{"compound": "amorphous In-Zn oxide (In:Zn = 2:1)", "system": "In atom (bonded to 5 O and 1 H; to 6 O without the defect; 2.15 Å from the defect) at an O vacancy holding one H (charge +1; as H on metal; the missing O was bonded to 3 In; nearest metals In at 2.0 Å, In at 2.3 Å, In at 2.4 Å, In at 3.1 Å and In at 3.2 Å)", "method": "r²SCAN", "remark": "not checked against measurements; a learned potential made the glass; the structure isn't a minimum in HSE06; without the cell's charged background, about 0.2 eV higher per unit of positive charge; with the core hole its sign may differ", "initial-state ΔBE(In 1s) vs. the In mean in the defect-free film [eV]": 0.39, "defect-induced initial-state shift in the In 1s binding energy of the same atom [eV]": 0.48}
{"compound": "amorphous In-Zn oxide (In:Zn = 5:1)", "system": "In atom (neighbours O at 2.11, 2.12, 2.13, 2.24, 2.26 and 2.34 Å; nearest metal Zn at 2.94 Å; 2.69 Å from the defect) at interstitial H (charge +1; as a hydroxyl; nearest metals Zn at 2.5 Å, Zn at 2.5 Å, In at 2.7 Å, In at 2.7 Å and In at 2.8 Å)", "method": "r²SCAN", "remark": "not checked against measurements; a learned potential made the glass; without the cell's charged background, about 0.2 eV higher per unit of positive charge; with the core hole its sign may differ", "initial-state ΔBE(In 1s) vs. the In mean in the defect-free film [eV]": -0.18, "defect-induced initial-state shift in the In 1s binding energy of the same atom [eV]": -0.20}
{"compound": "a-InGaO (In:Ga = 2:1)", "system": "In atom (bonded to 5 O; 2.63 Å from the defect) at an O vacancy holding two H (charge +2; as one H on metal and a hydroxyl; the missing O was bonded to 2 In and 1 Ga; nearest metals Ga at 1.9 Å, In at 2.2 Å, In at 2.2 Å, In at 3.4 Å and In at 3.7 Å)", "method": "r²SCAN", "remark": "not checked against measurements; a learned potential made the glass; without the cell's charged background, about 0.2 eV higher per unit of positive charge; with the core hole its sign may differ", "initial-state ΔBE(In 1s) vs. the In mean in the defect-free film [eV]": 0.29, "defect-induced initial-state shift in the In 1s binding energy of the same atom [eV]": 0.24}
{"compound": "amorphous indium gallium zinc oxide with an atomic ratio of In:Ga:Zn = 2:3:1", "system": "In atom (bonded to 6 O; to 5 O without the defect; 3.65 Å from the defect) at an O vacancy holding two H (charge 0; as two H on metals; the missing O was bonded to 1 In and 2 Ga; nearest metals Ga at 1.8 Å, In at 2.2 Å, Ga at 2.4 Å, Ga at 3.4 Å and Ga at 3.8 Å)", "method": "r²SCAN", "remark": "not checked against measurements; a learned potential made the glass; with the core hole its sign may differ", "initial-state ΔBE(In 1s) vs. the In mean in the defect-free film [eV]": -0.18, "defect-induced initial-state shift in the In 1s binding energy of the same atom [eV]": -0.17}